First-principles data

With r2SCAN+rVV10+SOC, we obtain for trigonal Mg2Hg4STe5 in P3m1, trigonal a V/N of 32 A^3/atom.
Calculations on Pt3P2 in P-4m2 with r2SCAN+SOC yield a V/N of 16 A^3/atom.